Compound  Space group  System  Method  Remark  Result
La₃CuZrS₇  P6₃  -  r²SCAN  -  electron effective mass 0.76 m_e
Ti₅MoCo₄  P4/mmm  +2.25% biaxial strain in the (001) plane  EAM (force field)  -  energy relative to the unstrained cell 4.478 meV/atom; mean in-plane stress, positive in tension 2.317 GPa
Mo₂CrNbN₄  P3̄m1  -  HSE12s  -  lowest optical phonon at the zone centre (negative if imaginary) 133.2 cm⁻¹
Sc₆YGaN₈  C2  -  GGA-PBEsol  doubtful: the gap is so narrow that the bands may be inverted  hole mass (harmonic mean over directions) 0.336 m_e
La2Mo2C3  C2/m  -  PET-MAD-S 1.6 (machine-learned potential)  -  bulk modulus 110 GPa
TiPtGe  P4/nmm  +1.5% biaxial strain in the (001) plane  PET-OMAD-S (machine-learned potential)  -  volume 18.4 Å³/atom
V₃Pd₂Pt  P4/mmm  -  MS-PBEl  -  formation energy -0.43 eV/atom
Bi2AsTe  R-3m  -  r2SCAN+SOC  doubtful: it includes the strain energy of another functional's geometry  formation energy 0.00 eV/atom